Formula	Symmetry	System	observed	Method	Remark	Result
germanium monoxide	Pca21, no. 29	-	-	r2SCAN+rVV10 and r2SCAN	-	Raman shift Δν̃ of the most intense peak 276 cm⁻¹; percentage contribution of the strongest mode to the total integrated Raman intensity 61; scattering efficiency of the strongest Raman line 1200 ×10⁻⁹ per cm per sr; summed Raman efficiency ΣS_i (all peaks) 1900 ×10⁻⁹ per cm per sr; Tr(ε∞)/3 5.13
Pt2Te	P63/mmc, no. 194	-	-	r²SCAN	-	Tc using a Morel–Anderson pseudopotential μ* of 0.10 1.1 K; Tc using a Morel–Anderson pseudopotential μ* of 0.16 0.29 K
calcium orthogermanate	Fddd, no. 70	-	Ca2GeO4 (γ, olivine type, Pnma): density 3.53 g/cm³	r²SCAN	-	ΔE_hull 26 meV/atom; crystal binding energy relative to isolated atoms 5.55 eV atom⁻¹; ρ 3.69 g/cm³
ZnSb2	P21/c, no. 14	holes	-	r2SCAN + spin-orbit coupling	The undoped crystal's own electrons and holes change the coefficient by 10 μV/K or more up to 10¹⁸ per cm³ at 600 K and up to 10¹⁹ at 900 K, and the second set's often at heavier doping and lower temperature too. Those values hang on the gap, and on giving electrons and holes the same relaxation time. r2SCAN usually makes a gap too narrow. HSE06 gives these bands a gap of 0.80 eV	thermoelectric power at 300 K and a carrier density of 1e+18 cm⁻³ 446 μV K⁻¹; thermoelectric power at 300 K and a carrier density of 1e+19 cm⁻³ 251 μV K⁻¹; thermoelectric power at 300 K and a carrier density of 1e+20 cm⁻³ 79 μV K⁻¹; thermoelectric power at 300 K and a carrier density of 1e+21 cm⁻³ 15 μV K⁻¹
Na2CaVO(PO4)2	Pnma, no. 62	at 600 K	-	r2SCAN+U	-	third-order force as a percentage of the second-order force for classical thermal displacements 21; four-phonon scattering as a percentage of all scattering of heat-carrying phonons 16; 100 × κC/(κP + κC) 51
potassium yttrium polyphosphate	C2/c, no. 15	at 600 K	-	r²SCAN	-	50% quantile of the κL-weighted phonon frequency distribution for a 100 nm grain size 80 cm⁻¹; 90% quantile of the κL-weighted phonon frequency distribution for a 100 nm grain size 793 cm⁻¹
Sr3Mg2Cu2P4	P-3m1, no. 164	at 300 K	-	r²SCAN	-	wavenumber below which vibrational modes carry 50% of the heat current 70 cm⁻¹; wavenumber below which vibrational modes carry 90% of the heat current 178 cm⁻¹
InGa7N8	Cm	-	-	r²SCAN	-	directionally averaged linear thermal expansion coefficient αL at 200 K 2.6 10⁻⁶/K; directionally averaged linear thermal expansion coefficient αL at 300 K 4.0 10⁻⁶/K; directionally averaged linear thermal expansion coefficient αL at 400 K 4.8 10⁻⁶/K; directionally averaged linear thermal expansion coefficient αL at 500 K 5.3 10⁻⁶/K; directionally averaged linear thermal expansion coefficient αL at 700 K 5.8 10⁻⁶/K; directionally averaged linear thermal expansion coefficient αL at 1000 K 6.1 10⁻⁶/K
iron oxychloride	Pmmn, no. 59	at 600 K	-	r2SCAN+U+rVV10	-	third-order force as a percentage of the second-order force for classical thermal displacements 23; four-phonon scattering as a percentage of all scattering of heat-carrying phonons 22; 100 × κC/(κP + κC) 5
NaLa2TaO6	P21/c, no. 14	-	-	r²SCAN	-	root-mean-square displacement of Na along one axis at 298 K 0.092 Å; root-mean-square displacement of La along one axis at 298 K 0.080 Å; root-mean-square displacement of Ta along one axis at 298 K 0.065 Å; root-mean-square displacement of O along one axis at 298 K 0.094 Å
Zn2SeS	P-4m2, no. 115	electrons	-	HSE06 + spin-orbit coupling	-	thermoelectric power at 900 K and a carrier density of 1e+18 cm⁻³ -414 μV K⁻¹; thermoelectric power at 900 K and a carrier density of 1e+19 cm⁻³ -224 μV K⁻¹; thermoelectric power at 900 K and a carrier density of 1e+20 cm⁻³ -79 μV K⁻¹
BiCuIrO5	Cc, no. 9	-	-	HSE	-	high-frequency relative permittivity 11.9; refractive index 3.46; birefringence Δn 1.900; normal-incidence reflectance below the band gap 0.304; electronic polarizability 19.7 Å³ per formula unit
LuCrO3	Pnma	-	-	r2SCAN+U	-	root-mean-square displacement of Lu along one axis at 0 K 0.030 Å; root-mean-square displacement of Cr along one axis at 0 K 0.034 Å; root-mean-square displacement of O along one axis at 0 K 0.052 Å
Ba6Ti5OS15	C2221, no. 20	-	-	r²SCAN	-	centre of the most intense infrared absorption band 652 cm⁻¹; intensity of the strongest IR band 2365 km/mol; summed IR intensity ΣI_IR 25589 km/mol; maximum polar-mode LO frequency ωLO 693 cm⁻¹
α-cesium lead chloride	-	electrons	-	HSE06 + spin-orbit coupling	-	maximum PF/τ at 300 K 1.7 ×10¹⁰ W/(m K² s); maximum PF/τ at 600 K 4.8 ×10¹⁰ W/(m K² s); maximum PF/τ at 900 K 9.8 ×10¹⁰ W/(m K² s)
Ca2MgSbN	P4/mmm	electrons	-	HSE06 + spin-orbit coupling	-	peak thermoelectric power factor per relaxation time at 600 K for a thermopower magnitude of 100 μV/K or more 4.6 ×10¹⁰ W/(m K² s); peak thermoelectric power factor per relaxation time at 900 K for a thermopower magnitude of 100 μV/K or more 7.1 ×10¹⁰ W/(m K² s)